Calculated properties

orthorhombic ordered In0.5Al1.5NP (space group Cmm2), same cell size and shape as InAl3N2As2 by HSEsol => DOS within ~0.2 eV of EF 0.141 states/eV per atom